Computed values

| Crystal | Space group | System | Functional | Remark | Result |
|---|---|---|---|---|---|
| tetragonal Sr₃Fe₂O₅Cl₂ | No. 139 | - | r2SCAN+U | - | mean force-constant self-term for Sr 104 N/m; mean force-constant self-term for Fe 271 N/m; mean force-constant self-term for O 160 N/m; mean force-constant self-term for Cl 59 N/m |
| cubic Mn | No. 217 | - | r2SCAN | - | square root of the per-axis mean-square displacement (MSD) of Mn at 298 K 0.090 Å |
| orthorhombic TbCrO₃ | No. 62 | T/K = 600 | r2SCAN+U | - | phonon frequency below which 50% of the heat is carried 66 cm-1; phonon frequency below which 90% of the heat is carried 258 cm-1 |
| cubic Ti₃TaC₄ | No. 221 | - | r2SCAN | - | Tc (μ* = 0.10) 1.2 K; Tc (μ* = 0.16) 0.12 K |
| hexagonal LaBr₃ | - | T/K = 300 | r2SCAN+rVV10 | - | 100 × F_cubic/F_harmonic at classical thermal displacements 17; percent of heat-carrying phonon scattering due to four-phonon processes 6; percent of lattice heat conduction due to interband phonon tunneling 11 |
| triclinic Pb₂SiO₄ | No. 2 | hole transport | HSE06+SOC | - | maximum power factor per unit relaxation time (PF/τ) at 300 K 7.5 ×10¹⁰ W/(m K² s); maximum power factor per unit relaxation time (PF/τ) at 600 K 13 ×10¹⁰ W/(m K² s); maximum power factor per unit relaxation time (PF/τ) at 900 K 15 ×10¹⁰ W/(m K² s) |
| monoclinic In₃AsS₃ | No. 8 | - | r2SCAN | signs depend on the cell's orientation | SHG coefficient d11 38.3 pm/V; SHG coefficient d32 -26.5 pm/V; SHG coefficient d13 -17.9 pm/V; SHG coefficient d31 15.3 pm/V; SHG coefficient d12 9.02 pm/V; SHG coefficient d33 8.34 pm/V |
| monoclinic Ag₃FeV₂O₈ | No. 15 | - | HSE06 | - | electronic part of the relative permittivity (εel) 4.91; index of refraction 2.22; double refraction 0.014; electronic zero-frequency reflectivity R(0) 0.143; electronic dipole polarizability 24.3 Å³ per formula unit |
| tetragonal Na₅Y₄Si₄O₁₆F | No. 82 | hole transport | r2SCAN+SOC | The holes are so heavy that they may hop rather than move in bands, which the calculation assumes | 600 K Seebeck coefficient when doped to 1e+18 carriers per cubic centimeter 842 μV/K; 600 K Seebeck coefficient when doped to 1e+19 carriers per cubic centimeter 643 μV/K; 600 K Seebeck coefficient when doped to 1e+20 carriers per cubic centimeter 445 μV/K; 600 K Seebeck coefficient when doped to 1e+21 carriers per cubic centimeter 248 μV/K |
| tetragonal Tl₆SeI₄ | No. 128 | - | r2SCAN+rVV10 | without LO-TO splitting | highest-frequency Γ mode without LO–TO splitting 123 cm-1 |
| orthorhombic Y₃BiO₆ | No. 36 | electrons in the conduction band | r2SCAN+SOC | - | 900 K Seebeck coefficient when doped to 1e+18 carriers per cubic centimeter -658 μV/K; 900 K Seebeck coefficient when doped to 1e+19 carriers per cubic centimeter -460 μV/K; 900 K Seebeck coefficient when doped to 1e+20 carriers per cubic centimeter -266 μV/K; 900 K Seebeck coefficient when doped to 1e+21 carriers per cubic centimeter -98 μV/K |
| monoclinic NaScP₂O₇ | No. 14 | - | r2SCAN | - | electronic part of the relative permittivity (εel) 2.68; ionic contribution to the dielectric constant 5.41; index of refraction 1.64; double refraction 0.015; electronic zero-frequency reflectivity R(0) 0.058; electronic dipole polarizability 12.1 Å³ per formula unit |
| orthorhombic Nd₄O₄Se₃ | No. 38 | - | r2SCAN+SOC | - | σaa/τ at zero doping and T = 900 K 0.0013 ×10¹⁸ per Ω m s; intrinsic electrical conductivity in the b direction divided by the relaxation time at 900 K 0.00012 ×10¹⁸ per Ω m s; ratio of c-axis electrical conductivity to relaxation time at 900 K without doping 2e-05 ×10¹⁸ per Ω m s |
| GeO2 | Ima2 | - | r2SCAN | - | largest thin-film piezoelectric coefficient e31,f 0.46 C/m2; largest energy harvesting figure of merit e31,f²/ε 5.3 GPa |
| rhombohedral La₃Mg₂Sb₃O₁₄ | No. 166 | hole transport | HSE06+SOC | - | maximum power factor per unit relaxation time (PF/τ) at 300 K 14 ×10¹⁰ W/(m K² s); maximum power factor per unit relaxation time (PF/τ) at 600 K 24 ×10¹⁰ W/(m K² s); maximum power factor per unit relaxation time (PF/τ) at 900 K 25 ×10¹⁰ W/(m K² s) |
| La(CO3)(OH) | P212121 | - | r2SCAN | - | F_vib including zero-point energy at 50 K 122 meV atom⁻¹; F_vib including zero-point energy at 100 K 120 meV atom⁻¹; F_vib including zero-point energy at 200 K 111 meV atom⁻¹; F_vib including zero-point energy at 298 K 96 meV atom⁻¹; F_vib including zero-point energy at 600 K 20 meV atom⁻¹; F_vib including zero-point energy at 1000 K -130 meV atom⁻¹ |